DFT results

We ran RPBE-D3//r2SCAN+rVV10 on adsorbed CO₂ on Si(111):Cl with every surface Si site bearing one Cl (associative (non-dissociative) adsorption at 0.87 nm⁻²) (remark: not checked against measurements) and found that its energy of adsorption, negative when adsorption is favorable is -0.12 eV.
When SiH₂I₂ on tetragonal MoSi₂(112), Si-terminated, precovered with (CH₃)₃CN (2.4 nm⁻²) (A = 1.65 nm²) is calculated with optB88-vdW//rev-vdW-DF2 (remark: the same calculation in rev-vdW-DF2 missed its lab check on clean surfaces), the Ead (negative = bound) is -0.58 eV.
We ran r2SCAN+rVV10//rev-vdW-DF2 on Al(CH₃)₂F surface species on a NiAl(100) slab with aluminum termination (remark: the same calculation in rev-vdW-DF2 missed its lab check; some starts fell apart, so it may be short-lived) and found that its Ead (negative = bound) is -2.01 eV and its ΔE_form (ref. Al(s), CH₄(g), HF(g), H₂(g)) is -2.00 eV.
We ran r2SCAN+rVV10//rev-vdW-DF2 on BH₃ adsorbed on Ru(0001) precovered with 3.1 Me-amd per nm² (1.59 nm² cell, Me-amd: N,N'-dimethylacetamidinate) (remark: the same calculation in rev-vdW-DF2 missed its lab check on clean surfaces) and found that its Ead (negative = bound) is -2.90 eV.
We ran RPBE//rev-vdW-DF2 on CH₃CHCH₂ on the Al/Rh-terminated (110) surface of RhAl at an initial Al(CH₃) coverage of 5.9 nm⁻² (A = 1.01 nm²) (remark: the same calculation in rev-vdW-DF2 missed its lab check on clean surfaces) and found that its Ead (negative = bound) is 0.09 eV.
We ran optB88-vdW//rev-vdW-DF2 on H₂(ad) on a Mo(110) slab preloaded with 2.3 acac ligands per nm² (1.75 nm² cell, acac: acetylacetonate) (remark: the same calculation in rev-vdW-DF2 missed its lab check on clean surfaces; the layer has a lower arrangement that the search missed) and found that its Ead (negative = bound) is -0.23 eV.
We ran HSE06-D3//r2SCAN+rVV10 on CH₄ adsorbed on the unterminated zinc blende ZnS(110) surface (associative (non-dissociative) adsorption at 0.82 nm⁻²) (remark: the same calculation in r2SCAN+rVV10 missed its lab check) and found that its energy of adsorption, negative when adsorption is favorable is -0.24 eV.
We ran rev-vdW-DF2//r2SCAN+rVV10 on ZnEt2 adsorbed on bare α-Al2O3(1-102) (coverage 0.82 per nm², intact) (remark: not checked against measurements) and found that its energy of adsorption, negative when adsorption is favorable is -1.25 eV.